{"formula": "a-Ta₂O₅ with a surface OH coverage of 4.7 per nm²", "case": "reaction C3H9OSi* + H* → C3H10OSi at a full inhibitor layer of (dimethylamino)trimethylsilane (bound by SiMe3(NMe2) + H* → SiC3H9* + C2H7N; 3.9 per nm²), 1.27 nm² supercell", "xc": "transition-state theory on ωB97M-V//r2SCAN+rVV10", "remark": "r2SCAN+rVV10 missed its lab check on layers' densities and losses; one patch of a glass that a learned potential made; the slab has a lower form", "forward Arrhenius activation energy at 250 °C [eV]": 1.24, "log10 of the forward reaction rate constant in s⁻¹, T = 250 °C": 0.8, "log10 of the reverse rate constant in s⁻¹ at 250 °C": 6.9, "−k_B d ln k_des/d(1/T) of the gaseous product at 250 °C [eV]": 1.04, "log10 k in s⁻¹ for the product desorption step at 250 °C": 9.4}
{"formula": "gallium zinc oxide (amorphous, 5 Ga per 1 Zn)", "case": "Ga atom (neighbours O at 1.87, 1.89, 1.92, 2.05 and 2.18 Å; nearest metal Zn at 3.08 Å; 2.62 Å from the defect) at interstitial H (charge +1; as a hydroxyl; nearest metals Ga at 2.4 Å, Zn at 2.4 Å, Ga at 2.6 Å, Ga at 3.1 Å and Ga at 3.2 Å)", "xc": "r2SCAN", "remark": "such values missed their lab check; a learned potential made the glass", "NQCC C_Q for Ga-71 [MHz]": 16.1, "electric-field-gradient (EFG) asymmetry η": 0.02}
{"formula": "bare C54-TiSi2(001)", "case": "C atom (bonded to H and 2 C; 3.0 Å above the adsorbate-free surface's top heavy atom) of intact adsorbed pyridine, coverage 0.64 per nm²", "xc": "PBEsol ΔSCF on r2SCAN+rVV10 geometries", "remark": "not checked against measurements; the thin slab distorts; the surface is metastable, as it has a lower form", "core-level C 1s binding-energy shift (relative to C bonded to H and 2 C in gaseous pyridine, 1.39 and 1.39 Å from its heavy neighbours, after adding the adsorbate-free surface's work function) [eV]": -2.87}
{"formula": "underdense amorphous InGaZnO₄ of density 5.24 g/cm³", "case": "O atom (bonded to 1 In and 2 Ga; 3.73 Å from the defect) at an O vacancy (charge 0; the missing O was bonded to 1 In and 2 Zn; nearest metals Zn at 1.6 Å, In at 1.8 Å, Zn at 2.1 Å, Zn at 3.8 Å and In at 4.0 Å)", "xc": "LAK on r2SCAN geometries", "remark": "such values missed their lab check; a learned potential made the glass", "electric quadrupole coupling constant C_Q of the O-17 nucleus [MHz]": 5.57}
{"formula": "amorphous In-Ga-Zn oxide (In:Ga:Zn = 1:1:2)", "case": "Ga atom (bonded to 4 O; 3.65 Å from the defect) at interstitial H (charge +1; as a hydroxyl; nearest metals Zn at 2.5 Å, Zn at 2.6 Å, Zn at 2.6 Å, Zn at 2.9 Å and Zn at 3.0 Å)", "xc": "r2SCAN", "remark": "such values missed their lab check; a learned potential made the glass; includes a lasting rearrangement of the glass; the sign means little, as η is near 1", "NQCC C_Q for Ga-71 [MHz]": -12.8, "electric-field-gradient (EFG) asymmetry η": 0.97}
{"formula": "regular Si-O bond near the interface of nitrided SiO2 on 4H-SiC(11-20)", "case": "0.7 Å into the amorphous SiO2 from interface 1, total charge 0, reaction: Si-O + H2O → Si-OH + H-O", "xc": "r2SCAN+rVV10 + transition-state theory with a kT/h prefactor", "remark": "one path at one site in one model; may include a change elsewhere in the stack; not checked against measurements", "log10(k_f/s⁻¹) with zero-point energy correction at 125 °C": -0.9, "log10(k_f/s⁻¹) with zero-point energy correction at 400 °C": 5.0, "log10 k_r (s⁻¹, ZPE-corrected, T = 125 °C)": 10.8, "log10 k_r (s⁻¹, ZPE-corrected, T = 400 °C)": 11.9}
{"formula": "a shorted capacitor of wurtzite Al0.67Sc0.33N (0001) between Al(111) electrodes", "case": "8 cation planes thick, ordered alloy with zigzag chains of the rarer cation, fcc Al strained to fit the film, abrupt single-domain model, with 2/3 N added for each outermost cation at its top interface, polarized toward the top interface", "xc": "RPBE on r2SCAN+rVV10 geometries", "remark": "not checked against measurements; an electrode reconstructed", "out-of-plane electric field in the film (negative when opposite to the polarization) [MV/cm]": 0.1}
{"formula": "coherently strained Ir film on a WSe₂ monolayer", "xc": "rev-vdW-DF2", "remark": "the same calculation in r2SCAN+rVV10 missed its lab check on wetting", "energy cost per film atom of growing monolayer 1 from strain-free bulk metal (negative when wetting is favoured) [eV]": 3.72, "energy per atom to add ML 2, referenced to strain-free bulk metal [eV]": 0.62, "energy per atom to add ML 3, referenced to strain-free bulk metal [eV]": 0.75, "areal energy cost of depositing the first monolayer from the bulk metal (negative if favorable) [J m⁻²]": 6.30, "binding energy per atom of the first monolayer relative to free atoms (positive = bound) [eV]": 3.99}
{"formula": "a-Al₂O₃ with a surface OH coverage of 7.2 per nm²", "case": "reaction [C2H3O2]* + MoO2Cl2 → Cl* + [C2H3O2]MoO2Cl* at a full inhibitor layer of acetic acid (bound by AcOH + OH* → C2H3O2* + H2O; 5.4 per nm²), less one molecule per cell,, at a gas pressure of 10 Pa, in a 1.11 nm² simulation cell", "xc": "transition-state theory on r2SCAN+rVV10", "remark": "not checked against measurements; one patch of a glass that a learned potential made; the product can fall back, so it assumes a further step that takes 1 s; the reference layer relaxed to a lower form; the slab has a lower form; with estimated vibrations", "lg(r_net / s⁻¹) per site, competing pathways excluded, T = 250 °C": -12.1, "lg(r_net / s⁻¹) per site, competing pathways excluded, T = 400 °C": -12.5, "lg(r_net / s⁻¹) per site, competing pathways excluded, T = 550 °C": -12.7}
{"formula": "clean Si(001)-2×1", "case": "reaction SiH4(g) → SiH3* + H* (dissociative adsorption) at the two atoms of one dimer (bare Ge and bare Ge), 2.36 nm² cell", "xc": "r2SCAN+rVV10", "bond distance of the new Si-Ge bond in the product state [Å]": 2.37, "bond distance of the new H-Ge bond in the product state [Å]": 1.54}
{"formula": "beta-Si₃N₄", "case": "Na_Si defect, in the q = -3 charge state", "xc": "r2SCAN", "Na–N distance to the 2 nearest N neighbors [Å]": 2.05, "k_stretch(Na–N) for the 2 nearest N atoms [eV/Å²]": 8.7, "3rd shortest Na–N interatomic distance [Å]": 2.07, "Na–N stretching force constant for the 3rd nearest N atom [eV/Å²]": 8.1, "separation between sodium and its 4th closest neighboring nitrogen atom [Å]": 2.08, "k_stretch(Na–N) for the 4th nearest N [eV/Å²]": 7.7}
{"formula": "c-Si", "case": "Zn_Si-C_Si complex, charge -1, spin 1/2, about Cs symmetry, nucleus: C with 3 Si at 1.93 to 1.94 Å and 1 Zn at 2.12 Å, part of the defect, 3.99 Å from the atom with the most spin", "xc": "PBEsol on HSE06 geometries", "carbon-13 contact hyperfine coupling [MHz]": -1.52, "¹³C anisotropic hyperfine parameter b (A∥ = a + 2b) [MHz]": 1.20, "Voronoi spin population of the atom [electrons]": 0.009}
{"formula": "indium zinc oxide (amorphous, 2 In per 1 Zn)", "case": "O atom (bonded to 2 In and 1 Zn; 3.22 Å from the defect) at an O vacancy (charge +2; the missing O was bonded to 3 In and 1 Zn; nearest metals Zn at 1.9 Å, In at 2.1 Å, In at 2.4 Å, In at 2.9 Å and In at 3.3 Å)", "xc": "r2SCAN", "remark": "not checked against measurements; a learned potential made the glass; includes a lasting rearrangement of the glass; without the cell's charged background, about 0.2 eV higher per unit of positive charge; with the core hole its sign may differ", "initial-state oxygen 1s core-electron binding energy minus its mean value in the film without defects [eV]": -0.01, "O 1s binding energy shift in the initial-state approximation, relative to the same atom without the defect [eV]": 0.34}
{"formula": "AlMe2(OiPr) adsorbed on bare TiN(100)", "case": "coverage 0.86 per nm², intact", "xc": "r2SCAN+rVV10", "length of the shortest adsorbate-to-surface O-Ti bond [Å]": 2.10, "length of the shortest adsorbate-to-surface Al-N bond [Å]": 1.92, "largest Al-O bond length change upon adsorption [Å]": 0.092, "largest Al-C bond length change upon adsorption [Å]": 0.047, "largest C-H bond length change upon adsorption [Å]": 0.011}
{"formula": "In₂O₃ glass", "case": "reaction In-O + H2O → In-OH + H-O of one molecule with one In-O bond, single representative site, r(In–O) = 2.23 Å, 6 O on the attacked In, 4 In on the leaving O, angles to the bond 101°/103°/114°", "xc": "r2SCAN+rVV10", "remark": "a learned potential made the glass; other bonds change too; rough, as the saddle's unstable mode wasn't resolved; includes a lasting rearrangement of the glass", "zero-point energy (ZPE) contribution to the transition state energy, referenced to the isolated molecule and the empty glass [eV]": 0.11}
{"formula": "the reaction Ru(cymene)(chd)* → Ru(cyclo[CH2CHCHCHCHCH])(cymene)* + H* on Ru(0001)", "case": "chd: 1,3-cyclohexadiene, cymene: p-cymene", "xc": "harmonic transition-state theory on RPBE//rev-vdW-DF2", "log10 of the reverse rate constant in s⁻¹ at 300 °C, per site at unit coverages": 0.7, "log10 of the reactive sticking coefficient at 300 °C": -14.6}